Computed values

DFT-PBEsol gives Cd<sub>3</sub>N (P-6m2) a lowest zone-center optical phonon frequency (negative if imaginary) of 46.87 cm^-1. DFT-PBEsol predicts that Al<sub>4</sub>As<sub>2</sub>InSb<sub>3</sub> (Cm) (-2% [010] uniaxial strain) has a lowest zone-center optical phonon frequency (negative if imaginary) of 38.02 cm^-1. CHGNet 0.3.0 (machine-learned potential) predicts that Pt<sub>2</sub>Te (P6<sub>3</sub>/mmc) (+3% [1-100] uniaxial strain) has a lowest zone-center optical phonon frequency (negative if imaginary) of 54.35 cm^-1. DFT-r2SCAN gives MgHg2Zn2S5 (R3m) a lowest zone-center optical phonon frequency (negative if imaginary) of 21.21 cm^-1, a κ<sub>l</sub>,avg (300 K) of 2.092 W/m-K, a 300 K lattice thermal conductivity (LTC) transverse to the c axis of 2.821 W/m-K and a direction-averaged lattice contribution to the thermal conductivity at 300 K with every element isotopically pure of 2.146 W/m-K. SevenNet-l3i5 (machine-learned potential) predicts that wurtz-stannite Cu<sub>2</sub>S<sub>4</sub>SiZn has a lowest zone-center optical phonon frequency (negative if imaginary) of 60.56 cm^-1. DFT (LDA) predicts that Ag<sub>2</sub>CdSe<sub>4</sub>Si (I-42m) has a lowest zone-center optical phonon frequency (negative if imaginary) of 11.86 cm^-1. DFT-PBEsol gives CdSSeZn (Cm) (-1% (001) biaxial strain) a lowest zone-center optical phonon frequency (negative if imaginary) of 38.86 cm^-1. PET-OMat-S+D3(BJ) (machine-learned potential) gives gamma-indium monoselenide a lowest zone-center optical phonon frequency (negative if imaginary) of 39.17 cm^-1.